DFT-PBEsol run on monoclinic BeCd3Te4 (Cm, monoclinic) finished: volume per atom = 30.7 Å^3/atom
DFT-PBEsol run on tetragonal NbSbO5 (P4/n, tetragonal) finished: volume per atom = 13.5 Å^3/atom